TlGaUBr6 (P-31c) was studied in r2SCAN+U, where its closest U–Br contact distance equals 2.80 Å, its closest Ga–Br contact distance equals 3.09 Å and its closest Tl–Br contact distance equals 3.34 Å.
Within DFT-r2SCAN, Zr5In3B (P63/mcm) is found to have a closest Zr–B contact distance of 2.43 Å, a nearest-neighbour Zr–Zr distance of 2.87 Å and a closest Zr–In contact distance of 2.98 Å.
Within DFT-r2SCAN, Sm2O3 (P-3m1) is found to have a closest Sm–O contact distance of 2.27 Å.
CaCo2Ga (R-3m) was studied in DFT-r2SCAN, where its closest Co–Ga contact distance equals 2.39 Å and its closest Ca–Co contact distance equals 2.74 Å.
Within DFT-r2SCAN, Rh4ZnAl3 (Pmmm) is found to have a closest Rh–Al contact distance of 2.54 Å and a closest Rh–Zn contact distance of 2.58 Å.
Within DFT-r2SCAN, Sc3NbPd12 (P4/mmm) is found to have a closest Nb–Pd contact distance of 2.75 Å, a nearest-neighbour Pd–Pd distance of 2.75 Å and a closest Sc–Pd contact distance of 2.75 Å.
Gd3CoAlS7 (P63) was studied in DFT-r2SCAN, where its closest Al–S contact distance equals 2.23 Å, its closest Co–S contact distance equals 2.44 Å and its closest Gd–S contact distance equals 2.78 Å.
Within DFT-r2SCAN, Ca12Au6Al (Im-3) is found to have a nearest-neighbour Au–Au distance of 2.79 Å, a closest Ca–Au contact distance of 2.88 Å and a closest Ca–Al contact distance of 3.60 Å.
CaCu3P2 (C2/m) was studied in DFT-r2SCAN, where its nearest-neighbour P–P distance equals 2.30 Å, its closest Cu–P contact distance equals 2.31 Å and its closest Ca–P contact distance equals 2.94 Å.
Within DFT-r2SCAN, La2Ir4InSi3 (P-4m2) is found to have a closest Ir–Si contact distance of 2.38 Å, a closest Ir–In contact distance of 2.62 Å and a closest La–Ir contact distance of 3.17 Å.
Ni5Al2Si (Pbam) was studied in DFT-r2SCAN, where its closest Ni–Si contact distance equals 2.30 Å and its closest Ni–Al contact distance equals 2.42 Å.
Rb2CePmSe4 (P2/m) was studied in r2SCAN+rVV10, where its closest Pm–Se contact distance equals 2.96 Å, its closest Ce–Se contact distance equals 2.99 Å and its closest Rb–Se contact distance equals 3.42 Å.
Within DFT-r2SCAN, NaLi2Bi (Fm-3m) is found to have a closest Li–Bi contact distance of 3.01 Å and a closest Na–Li contact distance of 3.01 Å.
Within DFT-r2SCAN, Sc4NiPt3 (Pmmm) is found to have a closest Sc–Ni contact distance of 2.76 Å and a closest Sc–Pt contact distance of 2.80 Å.
Within r2SCAN+rVV10, SrMg3I8 (R-3m) is found to have a closest Mg–I contact distance of 2.95 Å and a closest Sr–I contact distance of 3.18 Å.
Pd2AsO6 (P42/mnm) was studied in DFT-r2SCAN, where its closest As–O contact distance equals 1.86 Å and its closest Pd–O contact distance equals 2.00 Å.
SiO2 (Imma) was studied in DFT-r2SCAN, where its closest Si–O contact distance equals 1.60 Å.
Na2PdCl5 (Cmcm) was studied in r2SCAN+rVV10, where its closest Pd–Cl contact distance equals 2.30 Å and its closest Na–Cl contact distance equals 2.66 Å.
AlSnAsO6 (P-31c) was studied in DFT-r2SCAN, where its closest As–O contact distance equals 1.83 Å, its closest Al–O contact distance equals 1.88 Å and its closest Sn–O contact distance equals 2.09 Å.
Within DFT-r2SCAN, Ba2AlSn2 (Ibam) is found to have a closest Al–Sn contact distance of 2.79 Å and a closest Ba–Al contact distance of 3.48 Å.
Within DFT-r2SCAN, TaNb14Pt (Cmmm) is found to have a nearest-neighbour Nb–Nb distance of 2.79 Å, a closest Ta–Nb contact distance of 2.80 Å and a closest Nb–Pt contact distance of 2.82 Å.
Within DFT-r2SCAN, Ba2Mg4ZnGa3 (P-4m2) is found to have a closest Mg–Ga contact distance of 2.77 Å, a closest Mg–Zn contact distance of 2.77 Å and a closest Ba–Ga contact distance of 3.67 Å.
NiPd9Zn2 (P4/mmm) was studied in DFT-r2SCAN, where its closest Ni–Pd contact distance equals 2.69 Å, its nearest-neighbour Pd–Pd distance equals 2.69 Å and its closest Pd–Zn contact distance equals 2.73 Å.
PrPdHg (P-62m) was studied in DFT-r2SCAN, where its closest Pd–Hg contact distance equals 2.85 Å and its closest Pr–Pd contact distance equals 3.10 Å.